| Compound | System | Functional | Al-C internuclear distance for the bond formed in going from reactants to products [Å] | Mayer bond order (MBO) of the Al–C bond created during the reaction |
|---|---|---|---|---|
| intermediate of the gas-phase ligand exchange ScCp2Cl + AlH3 → ScHCpCl + AlH2Cp | singlet state, old and new bonds both present | ωB97X-D3(BJ) | 2.25 | 0.44 |